Calculated properties

ωB97X-D3(BJ) gives the gas-phase protolysis Ta(CH3)3Cl2 + CH3SH → Ta(CH3S)(CH3)2Cl2 + CH4 a Ta-C distance (reacting bond in the first reactant) of 2.14 Å, a Ta-C Mayer bond order (reacting bond in the first reactant) of 1.10, a Hirshfeld charge on the Ta in the first reactant of 0.68 e, a H-S distance (reacting bond in the second reactant) of 1.34 Å and a H-S Mayer bond order (reacting bond in the second reactant) of 0.98.

ωB97X-D3(BJ) predicts that the transition state of the gas-phase protolysis TaH3Cp2 + PH3 → TaH3(PH2)Cp + CpH (on the singlet surface) has a Ta-C distance (breaking bond) of 2.60 Å, a Ta-C Mayer bond order (breaking bond) of 0.72, a H-P distance (breaking bond) of 1.80 Å, a H-P Mayer bond order (breaking bond) of 0.38, a Ta-P distance (forming bond) of 2.56 Å and a Ta-P Mayer bond order (forming bond) of 0.86.